Compound & Symmetry & System & Theory & Remark & Result \\
\hline
(100) VWMoGe$_6$ surface & Fmm2, #42 & 4.6 Å slab & DFT (PBEsol) & - & average DOS within approximately ±0.2 eV of the Fermi level 0.695 states/eV per atom \\
(0001) MgNi$_2$Cu$_3$ surface & R$\bar{3}$m, #166 & 12.5 Å slab & DFT-LDA & doubtful & average DOS within approximately ±0.2 eV of the Fermi level 0.722 states/eV per atom \\
VNi$_5$ & C2/m, #12 & - & HISS & - & average DOS within approximately ±0.2 eV of the Fermi level 0.466 states/eV per atom \\
Sc$_2$Al$_3$Ge$_2$ & - & slab cut parallel to the (100) plane, around 10 Å in thickness, indices relative to the ordered structure's axes & DFT (PBEsol) & - & average DOS within approximately ±0.2 eV of the Fermi level 0.568 states/eV per atom \\
Ca$_2$Pd$_2$In$_3$ & - & slab cut parallel to the (110) plane, around 8 Å in thickness, indices relative to the ordered structure's axes & DFT (PBEsol) & - & average DOS within approximately ±0.2 eV of the Fermi level 0.509 states/eV per atom \\
Zr$_3$Fe & P4/mmm, #123 & - & MS-B86bl & - & average DOS within approximately ±0.2 eV of the Fermi level 0.946 states/eV per atom; ⟨v$_F$⟩ 3.588 10⁵ m/s; spin polarization near the Fermi level 3.15 %; maximum atom-resolved spin moment 1.197 Bohr magnetons \\
Ti$_2$IrGe$_2$ & C2/m, #12 & - & HISS & - & average DOS within approximately ±0.2 eV of the Fermi level 0.365 states/eV per atom \\
NpOI & P4/nmm, #129 & ultrathin sheet, 3-layer stack & rVV10 & doubtful & average DOS within approximately ±0.2 eV of the Fermi level 1.280 states/eV per atom; spin polarization near the Fermi level 100 % \\
SrCuGa$_2$Al & I$\bar{4}$m2, #119 & - & WC & - & average DOS within approximately ±0.2 eV of the Fermi level 0.353 states/eV per atom \\
(101) Hf$_4$FeSi surface & P4/mcc, #124 & 6.1 Å slab & DFT (r2SCAN) & - & average DOS within approximately ±0.2 eV of the Fermi level 1.012 states/eV per atom \\
Ru$_3$CuAl$_2$ & P$\bar{3}$m1, #164 & - & DFT (r2SCAN) & - & average DOS within approximately ±0.2 eV of the Fermi level 1.027 states/eV per atom \\
PrAl₂Si₂ & P3̄m1, no. 164 & - & hybrid DFT (HSE06) & - & average DOS within approximately ±0.2 eV of the Fermi level 0.315 states/eV per atom; spin polarization near the Fermi level 12.78 %; maximum atom-resolved spin moment 2.005 Bohr magnetons \\